Simulation summary

HSE06 (relaxed in HSE06) gives an O vacancy in amorphous In-Ta oxide (In:Ta = 5:1) (Fermi level at the conduction band minimum, against ½O2) (remark: a learned potential made the glass; not checked against measurements; single trapped electrons weren't searched, and may be lower in hybrids) a site-to-site standard deviation of the formation energy in charge state +2 of 0.81 eV.
r2SCAN on HSE06 geometries predicts that Ta_{Hf}-Al_{Hf} in monoclinic hafnium(IV) oxide (charge +1, spin 1/2, about C1 symmetry, nucleus: Hf with 7 O at 2.03 to 2.28 Å, 2.28 Å from the atom with the most spin) (remark: a lower, rearranged state exists; the isotropic part lacks core polarization) has a Hf-177 isotropic HFCC of -14.7 MHz and a ¹⁷⁷Hf anisotropic hyperfine parameter b (A∥ = a + 2b) of -0.72 MHz.
r2SCAN-D4//ωB97X-D3(BJ) gives the product complex of the gas-phase abstraction Ru(C2H5)Cp(CO)2 + F → Ru(CH3CH)Cp(CO)2 + HF (spin doublet) (remark: not checked against measurements) a ΔH_298 with respect to the isolated reactants of -216.4 kJ mol⁻¹.
HSE06 gives Zr_{Al}-Hf_{Al} in corundum (aluminum(III) oxide) (charge +1, spin 1/2, about C3 symmetry, nucleus: O with 3 Al at 1.84 to 1.99 Å and 1 Zr at 2.02 Å, 2.02 Å from the atom with the most spin, mean of 3 alike) an oxygen-17 hyperfine interaction tensor eigenvalue closest to zero of -0.09 MHz, a ¹⁷O HFC principal value A_ii (second largest in magnitude) of 0.16 MHz, a largest-magnitude principal value of the ¹⁷O hyperfine tensor of -7.25 MHz and a core-polarization contribution to the ¹⁷O isotropic hyperfine coupling constant of 1.10 MHz.
harmonic transition-state theory on optB88-vdW//rev-vdW-DF2 gives the reaction Ir(CH2CHCH2)(CO)* → Ir(CH2CHCH2)* + CO* on Ir(100) (remark: the same calculation in rev-vdW-DF2 missed its lab check on barriers) a log10(k_f/s⁻¹) at 200 °C of 10.5, a log10(k_f/s⁻¹) at 300 °C of 11.0, a log10(k_f/s⁻¹) at 400 °C of 11.4 and a log10 k_b (s⁻¹ per site, unit coverages) at 300 °C of 9.6.
TASK on r2SCAN geometries gives SiGe (F-43m) with Mn on 3.12% of the Ge sites (7.3×10²⁰ cm⁻³) (ordered alloy, periodic array of neutral dopants, at the undoped r2SCAN lattice, no spin-orbit coupling) (remark: not checked against measurements; its carriers are neither clearly free nor bound) a dopant-induced shift of the lowest split conduction-band-edge level in the minority spin channel of -0.050 eV, a spectral weight w of the lowest-lying sublevel of the minority-spin conduction-band edge of 80 %, an energy shift on doping of the second-lowest component of the split conduction band minimum in the minority-spin channel of 0.589 eV and a spectral weight of the 2nd-lowest sublevel of the split CB edge for minority spin of 8 %.
r2SCAN+rVV10 gives a wurtzite AlN(0001) thin-film capacitor with its top and bottom Al(111) electrodes shorted together (8 cation planes thick, fcc Al strained to fit the film, abrupt single-domain model, polarized from bottom to top, with one N vacancy in the layer of cation plane 4 from the bottom, one per 58 Å², neutral cell, planes counted from the interface that the polarization points away from) (remark: not checked against measurements; an electrode reconstructed) an electronic density of states D(E_F) in cation layer 1 of 0.0036 per eV per cation, an electronic density of states D(E_F) in cation layer 2 of 0.00038 per eV per cation, an electronic density of states D(E_F) in cation layer 3 of 5.4e-05 per eV per cation, an electronic density of states D(E_F) in cation layer 4 of 3.2e-05 per eV per cation, an electronic density of states D(E_F) in cation layer 5 of 4.4e-05 per eV per cation and an electronic density of states D(E_F) in cation layer 6 of 0.00035 per eV per cation.
r2SCAN predicts that an excess oxygen atom in a-W64B20N16 (saddle point that sets the percolation threshold energy in one cell, nearby W at 1.93, 1.98 and 2.10 Å) (remark: a learned potential made the glass) has a Bader effective charge of O of -1.16 e, an estimated oxygen partial volume v_O of 10.6 Å³ and a Δr_max over all host atoms (found for N) of 0.56 Å.
r2SCAN+rVV10 predicts that the band of the O-H stretch of weakly hydrogen-bonded OH bonded to Al (one mode per cell) at the reacting site after the step O-H* + SiMe3(NMe2) → O-SiMe3* + HNMe2 on AlN(10-10) passivated with one OH group on every outermost Al and one H atom on every outermost N (simulation cell of 0.9 nm²) (remark: the product may have lower forms) has a harm. freq. of 3813 cm-1 and a harmonic frequency with H replaced by D of 2775 cm-1.
r2SCAN+rVV10 on rescaled rev-vdW-DF2 geometries predicts that F out-diffusion at Si-terminated ZrSi2(021) (axis convention c < a < b, Γ_F = 4.9 nm⁻² (3 atoms per cell), only the most weakly bound adatom moves, most stable site 2.58–5.16 Å deep → most stable site 0–2.58 Å deep) (remark: not checked against measurements; the saddle leads to a state with another adatom moved) has an E_a (overall, without ZPE) of 0.59 eV.
LC-ωPBE-D3(BJ)/SMD//B3LYP-D4 predicts that the aqueous cleavage of the Si-O bond of Si(OH)3-OC2H5 (a cluster model of deposited SiO2) by water (helped by H3PO4) (3 additional explicit H₂O, etchant at 1 mol L⁻¹, associative reaction path) (remark: this method missed its lab check) has a free energy of activation ΔG_act (25 °C, max. rise from reactants or any prior minimum) of 68.5 kJ mol⁻¹ and a log10(k_Eyring/s⁻¹) per bond at 25 °C with 1 mol/L etchant of 0.8.
r2SCAN with HSE06 band edges gives Sn on P's site in InAl3P4 (space group P-43m) (an ordered alloy) (remark: this method missed its lab check) a minimum stable charge state of -1 e.
rev-vdW-DF2//r2SCAN+rVV10 gives the etch step (*NH)Si(CH3)3 + H2O(g) → *NH2 + Si(CH3)3(OH)(g) (H2O breaking the last Si-N back bond) on SiO2(101) surface in the α-cristobalite phase with a silanol number of 4.9 OH/nm² (single silanols) (in-plane cell area of 1.63 nm²) (remark: r2SCAN+rVV10 missed its lab check on barriers; a lower path may exist) an E(TS) − E(adsorbed reactants) of 1.17 eV, a relative TS energy (separated reactants = 0) of 0.51 eV and a reverse activation energy relative to the adsorbed products of 0.98 eV.
r2SCAN gives cubic BN (F-43m) with Ge on 6.25% of the B sites (5.3×10²¹ cm⁻³) (periodic array of neutral dopants, at the undoped r2SCAN lattice, no spin-orbit coupling) (remark: not checked against measurements; the Fermi level is uncertain) an E_F − E_C of 1.144 eV.
HSE06 gives a Hf atom (bonded to 5 O at 1.92 to 2.18 Å; 2.2 Å from the defect's centre; 1.2 Å into the monoclinic HfO2 from the interface) at an O vacancy (charge +2; 0.7 Å into the monoclinic HfO2 from the interface) in a stack of interface model of monoclinic HfO2(001) on a-SiO2 (remark: one small model of the interface) a Hf IAO charge (ground state) of 1.60 e.
r2SCAN ΔSCF predicts that Na_{i}-Au_{Si} in diamond cubic elemental silicon (charge -2, atom: Au with 4 Si at 2.31 to 2.44 Å and 1 Na at 2.55 Å, part of the defect) (remark: such values missed their lab check, which had only other elements; the reference defect: the ground state's spin is unsure; one k-point can split like atoms by about 0.3 eV; the frozen core may make Au's shifts too large; less sure, as charge may have moved towards the hole) has an Au 4f core-level binding energy shift relative to substitutional Au on the Si site in charge state -1 of -1.07 eV and a final-state component of the Au 4f CLS (vs. Au_Si with q = -1) of 0.04 eV.
rev-vdW-DF2 predicts that SiH3N(CH3)2(ads) on TaSi2(10-12) (Si-term., 7.9 CH3O/nm² preadsorbed) (A = 1.53 nm²) (remark: this method missed its lab check on clean surfaces; the surface itself rearranges; the layer rearranges into a lower form than its reference; an adsorbed state may be short-lived; it may split as it lands; the layer has a lower arrangement that the search missed; the search may have missed a lower arrangement of the layer; may include a further rebuilding of the surface) has an adsorption energy (negative values indicate binding) of -0.34 eV.
RPBE-D3(0) on r2SCAN+rVV10 geometries gives one Si atom on free-standing graphene with a four-atom hole (one C and its three neighbours) (remark: r2SCAN+rVV10 missed the one such barrier measured; bonds of the sheet break open; only between two bound sites, not for getting free; leaving the opening costs more; partly strain, at r2SCAN+rVV10's lattice constant) a sheet-crossing barrier E_b referenced to the landing site of 1.13 eV.
LAK ΔSCF on r2SCAN geometries gives an O atom (bonded to 4 Hf at 2.09 to 2.49 Å; 3.9 Å from the defect's centre; 4.2 Å into the amorphous HfO2 from the electrode's outer plane) at interstitial O (1.2 Å outside the electrode's outer plane) in a stack of amorphous HfO2 between Ti3AlC(001) electrodes (remark: atoms' shifts narrowly missed their lab check; one small model of the interface; includes a wider rearrangement of the stack; the stack's own moments are left out; the oxide's binding energies are probably too high) an O 1s core-electron binding energy (CEBE) from the Fermi level, with one-line calibration to experiment of 531.55 eV.
r2SCAN+rVV10//rev-vdW-DF2 predicts that Ni(iPr-dad)2 adsorbed on Ni/Si-terminated NiSi(111) precovered with 2.6 Si per nm² (1.54 nm² cell, iPr-dad: 1,4-diisopropyl-1,4-diazabutadiene) (remark: the same calculation in rev-vdW-DF2 missed its lab check on clean surfaces) has an adsorption energy (negative values indicate binding) of -1.80 eV.
PBEsol ΔSCF on r2SCAN geometries predicts that the point defect Ag_{Zn} in cubic zinc monosulfide (charge -1, atom: Zn with 4 S at 2.28 to 2.35 Å, 3.8 Å from the defect) (remark: such values missed their lab check, which had only other elements) has a Zn 2p core-level shift relative to the perfect crystal of -0.45 eV.
binary-encounter-Bethe (BEB) theory on Hartree-Fock orbitals with an ωB97M-V threshold predicts that gaseous La(OMe)3 (name: trimethoxolanthanum) (remark: not checked against measurements) has a ⟨σ_ion v⟩ for Maxwellian electrons at kT_e = 2 eV of 5.9e-16 m³/s, a ⟨σ_ion v⟩ for Maxwellian electrons at kT_e = 3 eV of 4.3e-15 m³/s and a ⟨σ_ion v⟩ for Maxwellian electrons at kT_e = 5 eV of 2.6e-14 m³/s.
HSE06+rVV10 on r2SCAN+rVV10 geometries gives lone strontium atom on a free-standing one-layer 1H-WS2 membrane with a small pore of two neighbouring missing S columns (remark: not checked against measurements) an out-of-plane migration barrier through the layer from the landing site of 4.83 eV.
DD-RSH-CAM predicts that the point defect Ta_{Al} in ordered In0.5Al0.5P (space group P-4m2, #115) has a zero-phonon line for electron capture in charge state +1 of 1.23 eV, a Franck–Condon relaxation energy on electron trapping by the +1 charge state of 0.14 eV, a mean phonon energy ħω for electron capture at q = +1 of 36 meV, a S (Huang–Rhys, lower bound) for e⁻ capture at q = +1 of 3.9, a classical barrier for nonradiative electron capture in the +1 charge state of 2.14 eV and an E_em (radiative e⁻ capture, initial charge +1) of 1.09 eV.